| Formula | Symmetry | Theory | Theoretical bandgap [eV] |
|---|---|---|---|
| ordered InAs0.25P0.75 | P-43m | GW (G₀W₀@PBE) | 0.58 |